r2SCAN+rVV10 gives a Ru atom (in C8H10O2Ru; bonded to 6 C, and to O of the surface) of the adsorbed product of the step Ru(dmbd)(CO)3 → Ru(dmbd)(CO)2* + CO* (dmbd = 2,3-dimethylbutadiene) on (111) surface of platinum with 25% of its fcc hollows occupied by oxygen in a 2×2 superstructure (coverage 0.94 × 10¹⁴ cm⁻²) (remark: the program warned about the relaxation's electronic state; the product may have lower forms) a shortest Ru–C bond of 2.02 Å, a maximum bond distance r_max(Ru–C) of 2.25 Å, a length of the Ru-O bond to the substrate of 2.10 Å and a height relative to the topmost heavy atom of the surface before adsorption of 1.2 Å.